DFT results

formula & space group & system & functional & result & measured \\
\hline
WSiC$_{2}$ & No. 156 & - & LAK & mean density of states in a window of roughly ±0.4 eV centred on E$_{F}$ 0.355 states/eV per atom & - \\
monoclinic zirconia(0 1 0) slab & - & d$_{slab}$ = 5.2 Å & rigid-ion Morse (force field) & γ$_{surf}$ 3.77 J/m^2 & ZrO2 (monoclinic, P21/c): mean surface energy 2.9 J/m² (surface enthalpy, hydrated surface, averaged over facets, calorimetry on nanoparticles) \\